Simulation summary

Within PBEsol, Y6PdPtAg4 (space group I4/mmm) is found to have a bulk modulus of 86 GPa.

SrTeO4 (space group P2/c) was studied in PBEsol, where its static εr equals 11.8.

LiLa2CuO2Se2 (space group P-4m2) (constrained to the LiLa2CuO2S2 lattice) was studied in PBEsol, where its lowest optical-branch frequency at the BZ center (negative for an imaginary mode) equals 88.11 cm-1, its ε∞ (isotropic average) equals 7.275 and its long-wavelength refractive index n∞ averaged over polarisation directions equals 2.697.

Y2CuSn (space group P4/mmm) was studied in HSE06, where its ΔEf equals -0.51 eV per atom.